compound  symmetry  system  functional  result
Au4Nb  I4/m  -  HSE06 hybrid DFT  calculated band-gap energy 0.00 eV
Mg2LaTaO6  R-3  +3% uniaxial strain along [11-20], other dimensions held  DD-RSH-CAM  calculated band-gap energy 6.86 eV
In3BN4  P-6m2  -  DFT-LDA  N(E) within ~0.2 eV of EF 0.206 states/eV per atom
FeLaSi2  Cmcm  -  DFT (PBEsol)  unit-cell parameter a 4.117 Å; b lattice parameter 16.93 Å; c-axis lattice parameter 4.015 Å; ρ_calc 5.953 g cm⁻³; average nearest-neighbour interatomic distance 2.498 Å